Simulation summary

Task: estimate the r2SCAN+rVV10 result for the band of the Si-O stretch of OH bonded to Si (mixed with the motion of the slab's own bonds; 3 modes per cell) at the reacting site after the step O-H* + SiMe3(NMe2) → O-SiMe3* + HNMe2 on α-cristobalite SiO2(101) slab bearing 4.9 single silanols (≡Si-OH) per square nanometer of surface (simulation cell of 1.6 nm²) (remark: such values missed their lab check in r2SCAN+rVV10; the product may have lower forms).
Answer: intensity-weighted band center in the harmonic approximation 967 cm-1 and harmonic wavenumber after deuteration (H → D) 940 cm-1